Task: estimate the r2SCAN result for orthorhombic InGa$_{3}$PSb$_{2}$As (Pmm2).
Answer: theoretical bandgap 0.2 eV

In the lab, CoGe2 (phase not stated) shows a band gap of 0 eV (metallic, no gap).
Task: estimate the HISS result for cubic CoGe$_{2}$ (Fm$\bar{3}$m).
Answer: theoretical bandgap 0.0 eV

Task: estimate the HISS result for tetragonal RuTi$_{2}$ (I4/mmm).
Answer: theoretical bandgap 0.0 eV

Q: What does HSE12s give for Ga2Se2Te (C2/m)?
A: The theoretical bandgap is 0.0 eV.